monoclinic silicon dioxide (C2) | HSE06@PBE | theoretical energy band gap: 7.48 eV; vs expt.: SiO2 (quartz, P3121): band gap = 9.0 eV (approximate)
perovskite SrBiO$_{3}$ | AM05 | theoretical direct band gap: 1.154 eV
Cd2SSe (P-4m2), +3% biaxial strain in the (001) plane | PBEsol | out-of-plane strain normal to (001): -4.579 %
SnSi2 (P3m1) | PBEsol | elastic modulus C$_{44}$: 38.22 GPa | Poisson's ratio (Hill): 0.248 | empirical-model Hv: 6.260 GPa | longitudinal wave velocity of the polycrystalline aggregate: 5.602 km/s | polycrystalline transverse sound velocity: 3.241 km/s | Debye temperature from elastic wave velocities: 368.6 K
monoclinic Cd$_{2}$Zn$_{4}$S$_{3}$Te$_{3}$ (Cm), +1% (001) biaxial strain | PBE | average volume per atom: 26.8 A^3/atom
GeSi3C3Sn (P3m1), +3% biaxial strain in the (0001) plane | GFN1-xTB (tight binding) | elastic strain energy: 19.37 meV atom⁻¹ | half-trace of the in-plane stress tensor (compression negative): 7.509 GPa
orthorhombic Ga$_{3}$AlAs$_{4}$ (Pmm2), +2% biaxial strain parallel to (100), zero out-of-plane strain | PBEsol (remark: without LO-TO splitting) | highest phonon wavenumber at q = 0 (without LO–TO splitting): 346 cm⁻¹
tetragonal Sr$_{3}$HfTi$_{2}$O$_{9}$ (P4/mmm), sheared by +6.75% between the [100] and [001] axes | PBE (remark: doubtful: the cell may not be fully relaxed) | theoretical energy band gap: 1.73 eV
tetragonal lithium lanthanum tungstate (I-4), -2% (001) biaxial strain | PBEsol | theoretical energy band gap: 4.03 eV
WMoS2Se2, sheet, +0.8% uniaxial strain along a shortest lattice vector | GFN1-xTB (tight binding) | minimum optical phonon frequency ω$_{min}$ at the Γ point (imaginary modes negative): 97.30 cm⁻¹
rhombohedral Hf$_{3}$ZrC$_{4}$ (R-3m), -2.25% strain along [0001], no Poisson relaxation | PBE | mean NN distance: 2.313 Å | shortest C–neighbor distance in the first coordination shell: 2.309 Å | maximum first-shell bond length around carbon: 2.331 Å
orthorhombic InB$_{3}$N$_{3}$P (Pmm2) | PET-OMat-S+D3(BJ) (machine-learned potential) | minimum optical phonon frequency ω$_{min}$ at the Γ point (imaginary modes negative): -109.3 cm⁻¹
orthorhombic BiSb$_{3}$SeTe$_{5}$ (Imm2), -0.75% (001) biaxial strain | PET-OMAD-S (machine-learned potential) | elastic strain energy: 0.843 meV atom⁻¹ | half-trace of the in-plane stress tensor (compression negative): -0.600 GPa
Mn3Fe3Sn2 (P-6m2) | PBEsol | a-axis lattice constant: 5.392 Å | cell length c: 4.189 Å | ρ: 8.971 g/cm³ | mean NN distance: 2.494 Å | shortest Mn–neighbor distance in the first coordination shell: 2.430 Å | maximum first-shell bond length around manganese: 2.962 Å
orthorhombic InGa$_{3}$P$_{4}$ (Amm2) | PBEsol | theoretical energy band gap: 1.03 eV
rock-salt strontium selenide | r2SCAN | average electron effective mass: 0.39 m_0